First-principles data

- gas-phase dissociative electron attachment e⁻ + AlMe2(OAc) → AlMe2⁻ + OAc: r²SCAN-D4//ωB97X-D3(BJ) (remark: not checked against measurements) thermochemical threshold at 0 K 4.89 eV
- the gas-phase dissociative electron attachment e⁻ + InMe(CF3) → In(CF3) + CH3⁻: CCSD(T)//ωB97X-D3(BJ) (remark: not checked against measurements) thermochemical threshold at 0 K 0.82 eV
- the gas-phase dissociative electron attachment e⁻ + Si(NMe2)2(OEt) → Si(NMe2)(OEt) + NMe2⁻: B2GP-PLYP-D3(BJ)//ωB97X-D3(BJ) (remark: not checked against measurements) thermochemical threshold at 0 K 1.43 eV
- the gas-phase dissociative ionization e⁻ + CH2=CF → C2HF⁺ + H + 2 e⁻, parent molecule: 1-fluorovinyl radical: PBE0-D3(BJ)//ωB97X-D3(BJ) (remark: not checked against measurements) thermochemical threshold at 0 K 13.27 eV